DFT results

According to r²SCAN, tantalum-site zirconium (Zr_{Ta}) (site 1 of 2) in Ta2MnS4Se2 (#156) (1 in 8) (remark: not the ground state) has a density of states within about 0.4 eV of the Fermi energy of 0.412 states/eV per atom, a spin polarization around the Fermi energy of 15.46 %, a net spin magnetisation per cell of 15.15 μB and a largest on-site spin moment of 3.382 μB.
According to r²SCAN, In2Ga2AsSb3 (P3m1) has a ΔHf of -0.20 eV per atom.
At the GGA-PBEsol level, vanadium-site cerium (Ce_{V}) in orthorhombic lanthanum vanadium trioxide (1 in 8) (remark: not the ground state) shows a largest on-site spin moment of 1.482 μB.
According to GGA-PBEsol, HfZr4C4N (I4/mmm) (remark: without LO-TO splitting) has a highest optical phonon frequency at Γ of 590 cm^-1.
At the vdW-DF-C09 level, GaInAsSb (P2/m) shows a calculated band-gap energy of 0.00 eV.
At the r²SCAN level, a neutral titanium self-interstitial (Ti_{i}) in Ti3ZrO8 (#115) (48-atom cell) (remark: doubtful: the moment doesn't fit the electron count, so bands are partly filled on this k-mesh) shows a net spin magnetisation per cell of 1.333 μB and a largest on-site spin moment of 0.266 μB.
According to r²SCAN, a neutral zinc-site vacancy (V_{Zn}) (5-fold site) in Zn5AuY2 (#11) (32-atom cell) has a density of states within about 0.4 eV of the Fermi energy of 0.516 states/eV per atom.
According to HSE06, Bi2Pd (Fm-3m) has a density of states within about 0.4 eV of the Fermi energy of 0.329 states/eV per atom.